Calculated properties

compound  symmetry  theory  intrinsic resistivity at 300 K [μΩ cm]
CuPd2Sc  P4/mmm, #123  PBEsol  15.8
VTiSi2  Pmc21, #26  PBEsol  63.8
InNiPdSc  F-43m, #216  r2SCAN  18.0
Ti6ZnSb2  P-62m  r2SCAN  53.4